Simulation summary

1. Mg-V-Pd compound MgVPd2 (P4/mmm): r2SCAN ΔEf -0.39 eV/atom
2. B1 In2 N1 P2 (Cm): LDA (remark: doubtful: it includes the strain energy of another functional's geometry) ΔEf -0.23 eV/atom
3. rubidium sodium telluride (RbNaTe) (P4/nmm): PBEsol+D3 ΔEf -1.09 eV/atom
4. yttrium silver copper silicide (YAgCuSi2) (I-4m2): PET-OMAD-S (machine-learned potential) ΔEf -0.54 eV/atom
5. Ba4 Bi1 O10 P3 (P1): optB86b-vdW (remark: doubtful: it includes the strain energy of another functional's geometry) ΔEf -2.50 eV/atom
6. Ta4CoSi (I422): MACE-MPA-0 (machine-learned potential) ΔEf -0.45 eV/atom
7. Au3 P1 S4 (I-42m): MS0 ΔEf 0.14 eV/atom
8. yttrium zinc nickel germanide (YZnNiGe2) (I-4m2): WC (remark: doubtful: it includes the strain energy of another functional's geometry) ΔEf -0.58 eV/atom